First-principles data

According to r2SCAN, Mg solute at the Σ3 (112)[1-10] STGB in fcc Cu (substituting on the most open Cu site, one solute atom per 0.63 nm²) (remark: this method missed its lab check) has an E_seg vs. substitutional solute in bulk Cu (E_seg < 0: segregation favored) of -0.27 eV.